Computed values

- aqueous cleavage of the Si-O bond of Si(OH)3-OB(OH)3⁻ (a cluster model of borosilicate glass) by two HF, 3 further explicit waters, etchant at 1 mol/L, its parts already together, associative path: r2SCAN-D4/SMD//B3LYP-D4 (remark: this method missed its lab check; the change with temperature is unreliable) log10 of the per-bond transition state theory rate in s⁻¹ at 80 °C with 1 M preformed etchant complex 2.9
- F⁻ attack on SiH(SiH3)F–H (molecular model of silicon) in water with rupture of the Si–H bond, 3 further explicit waters, etchant at 1 mol/L, associative path: LC-ωPBE-D3(BJ)/SMD//B3LYP-D4 (remark: this method missed its lab check; the change with temperature is unreliable) common logarithm of the transition-state theory (TST) rate per bond per second in 1 molar etchant at 80 °C -3.1
- rupture of the Si–N linkage of Si(CH3)(OH)2-NHSiH3 (a molecular model of SiCN) on attack by HF together with HCl in water, 3 further explicit waters, etchant at 1 mol/L, its parts already together, associative path: r2SCAN-D4/SMD//B3LYP-D4 (remark: this method missed its lab check; the change with temperature is unreliable; ωB97M-V's Si-N barriers are far below those from measured etch rates) log10 of the per-bond transition state theory rate in s⁻¹ at 80 °C with 1 M preformed etchant complex 7.7
- Hf-O bond breaking by HCl(aq) in HfO2 modeled as a Hf(OH)F2-OHf(OH)3 cluster, 3 further explicit waters, etchant at 1 mol/L, its parts already together, a path on which the metal first binds the new group: ωB97M-V/C-PCM//B3LYP-D4 (remark: this method missed its lab check; the change with temperature is unreliable; the metal has fewer neighbors than in many solids, so may react far more easily than its film; the metal may hold too few waters; ωB97M-V's barriers on metals are below measured ones; forms with a further bridge, which can be much lower, were left out) log10 of the per-bond transition state theory rate in s⁻¹ at 80 °C with 1 M preformed etchant complex 1.7
- the aqueous cleavage of the Si-N bond of Si(CH3)2(NH2)-NHSiH3 (a cluster model of SiCN) by F⁻ with NH4⁺, 3 further explicit waters, etchant at 1 mol/L, its parts already together, associative path: ωB97M-V/C-PCM//B3LYP-D4 (remark: this method missed its lab check; the change with temperature is unreliable; ωB97M-V's Si-N barriers are far below those from measured etch rates) log10 of the per-bond transition state theory rate in s⁻¹ at 80 °C with 1 M preformed etchant complex -0.1
- the aqueous cleavage of the Si-O bond of Si(OH)3-OAl(OH)2(H2O) (a cluster model of a silicate of Al) by H3PO4, 3 further explicit waters, etchant at 1 mol/L, associative path: LC-ωPBE-D3(BJ)/SMD//B3LYP-D4 (remark: this method missed its lab check; the change with temperature is unreliable; the metal has fewer neighbors than in many solids, so may react far more easily than its film; the metal may hold too few waters; forms with a further bridge, which can be much lower, were left out) common logarithm of the transition-state theory (TST) rate per bond per second in 1 molar etchant at 80 °C 3.2
- acid hydrolysis of the Si-O bond in the SiH(CH3)2-OSiH3 cluster model of a silylated oxide or low-k film by H3O⁺ in aqueous solution, 3 further explicit waters, etchant at 1 mol/L, associative path: ωB97M-V/C-PCM//B3LYP-D4 (remark: this method missed its lab check; the change with temperature is unreliable; probably too high, as the hydronium must stay beside the bond) common logarithm of the transition-state theory (TST) rate per bond per second in 1 molar etchant at 80 °C -0.7, common logarithm of the transition-state theory (TST) rate per bond per second in 1 molar etchant at 160 °C 0.2
- combined HF and H3O⁺ cleavage of the Si-O bond of Si(CH2CH2CF3)(CH3)2-OSiH3, a cluster model of a silylated oxide or low-k film, in water, 3 further explicit waters, etchant at 1 mol/L, its parts already together, direct path with no adduct: PBE0-D3(BJ)/SMD//B3LYP-D4 (remark: this method missed its lab check; the change with temperature is unreliable) log10 of the per-bond transition state theory rate in s⁻¹ at 80 °C with 1 M preformed etchant complex -1.9
- attack of two HF on the Si–O bond of Si(NH2)(OH)2–OSiH3 (SiON cluster model) in water, 3 further explicit waters, etchant at 1 mol/L, its parts already together, associative path: r2SCAN-D4/SMD//B3LYP-D4 (remark: this method missed its lab check; the change with temperature is unreliable; probably overstates the barrier, as another protonated group would leave first) log10 of the per-bond transition state theory rate in s⁻¹ at 80 °C with 1 M preformed etchant complex 6.7
- Zr–O bond scission in Zr(OH)3-OZr(OH)3, a molecular model of ZrO2, via acidic hydrolysis with H3O⁺ in water, 2 further explicit waters, etchant at 1 mol/L, hydrolysis: r2SCAN-D4/SMD//B3LYP-D4 (remark: this method missed its lab check; the change with temperature is unreliable; the metal has fewer neighbors than in many solids, so may react far more easily than its film; the metal may hold too few waters; ωB97M-V's barriers on metals are below measured ones; forms with a further bridge, which can be much lower, were left out) common logarithm of the transition-state theory (TST) rate per bond per second in 1 molar etchant at 80 °C 6.5, common logarithm of the transition-state theory (TST) rate per bond per second in 1 molar etchant at 160 °C 7.7
- Si-Ge bond oxidation in an aqueous medium with HO2⁻ as the oxidant (SiGe represented by a SiH2(GeH3)-GeH3 cluster), 4 further explicit waters, etchant at 1 mol/L, multistep oxidation: ωB97M-V/C-PCM//B3LYP-D4 (remark: this method missed its lab check; the change with temperature is unreliable; ωB97M-V's barriers for Ge and SiGe are far above those from measured etch rates) common logarithm of the transition-state theory (TST) rate per bond per second in 1 molar etchant at 80 °C 5.7
- rupture of the Si–N linkage of Si(NH2)(OH)2–NHSiH3 (a molecular model of silicon nitride) by H3PO4 and H3O⁺ acting together in water, 3 further explicit waters, etchant at 1 mol/L, its parts already together, associative path: PBE0-D3(BJ)/SMD//B3LYP-D4 (remark: this method missed its lab check; the change with temperature is unreliable; probably overstates the barrier, as another protonated group would leave first; ωB97M-V's Si-N barriers are far below those from measured etch rates) log10 of the per-bond transition state theory rate in s⁻¹ at 80 °C with 1 M preformed etchant complex 9.1, log10 of the per-bond transition state theory rate in s⁻¹ at 160 °C with 1 M preformed etchant complex 9.7
- hydrolytic cleavage of the B–N bond of the BN cluster B(NH2)2-NHB(NH2)2 in aqueous solution, 3 further explicit waters, in pure water, associative path: r2SCAN-D4/SMD//B3LYP-D4 (remark: this method missed its lab check; the change with temperature is unreliable) log₁₀(k_TST/s⁻¹) per bond (pure H₂O, 80 °C) -0.8, log₁₀(k_TST/s⁻¹) per bond (pure H₂O, 160 °C) 0.1
- aqueous cleavage of the Si-O bond of SiH(SiH3)2-OH (a cluster model of silicon) by water (helped by H3PO4), 3 further explicit waters, etchant at 1 mol/L, associative path: PBE0-D3(BJ)/SMD//B3LYP-D4 (remark: this method missed its lab check; the change with temperature is unreliable) common logarithm of the transition-state theory (TST) rate per bond per second in 1 molar etchant at 80 °C 1.8, common logarithm of the transition-state theory (TST) rate per bond per second in 1 molar etchant at 160 °C 1.9
- silicon–bromine bond cleavage by HF in aqueous media on a halogen-etched silicon surface modeled as a Si(SiH3)3–Br cluster, 3 further explicit waters, etchant at 1 mol/L, associative path: ωB97M-V/C-PCM//B3LYP-D4 (remark: this method missed its lab check; the change with temperature is unreliable) common logarithm of the transition-state theory (TST) rate per bond per second in 1 molar etchant at 80 °C 5.7
- the aqueous cleavage of the Si-Ge bond of Si(GeH3)(OH)F-GeH3 (a cluster model of SiGe) by HF, 3 further explicit waters, etchant at 1 mol/L, associative path: PBE0-D3(BJ)/SMD//B3LYP-D4 (remark: this method missed its lab check; the change with temperature is unreliable; ωB97M-V's barriers for Ge and SiGe are far above those from measured etch rates) common logarithm of the transition-state theory (TST) rate per bond per second in 1 molar etchant at 80 °C 2.0